Simulation summary

At the CCSD(T)//PBE0-D3(BJ) level, the gas-phase reaction LaEt3 + H2O → LaEt2(OH) + C2H6 (remark: not checked against measurements; the reactants first form a complex; the barrier from the reactants' complex may be much higher) shows an activation enthalpy at 298 K (one step, from separated reactants) of -63.7 kJ/mol.
At the ωB97M(2)//PBE0-D3(BJ) level, the gas-phase reaction ZrCl4 + H2O → ZrCl3(OH) + HCl (remark: not checked against measurements; the barrier from the reactants' complex may be much higher) shows an activation enthalpy at 298 K (one step, from separated reactants) of 15.7 kJ/mol.
According to ωB97M-V//PBE0-D3(BJ), the gas-phase reaction Mg(NEt2)2 + NH3 → Mg(NH2)(NEt2) + HNEt2 (remark: not checked against measurements; the saddle lies below the separated products; the reactants first form a complex; the barrier from the reactants' complex may be much higher) has an activation enthalpy at 298 K (one step, from separated reactants) of -45.7 kJ/mol, a Gibbs energy of activation at 298 K and 1 bar (one step, from separated reactants) of 3 kJ/mol, a Gibbs energy of activation at 500 K and 1 bar (one step, from separated reactants) of 35 kJ/mol and a Gibbs energy of activation at 700 K and 1 bar (one step, from separated reactants) of 67 kJ/mol.
At the PBE0-D3(BJ)//ωB97X-D3(BJ) level, the gas-phase reaction MoOF4 + Si(OOH)(OSiH3)3 → Mo(OOSi(OSiH3)3)(OH)F4 (second reactant: a molecular model of a hydroperoxide; surface modeled: silica) (remark: not checked against measurements; another of the model's groups binds in the highest saddle, which may lie too low) shows an activation enthalpy at 298 K (from separated reactants, singlet path) of 77.9 kJ/mol.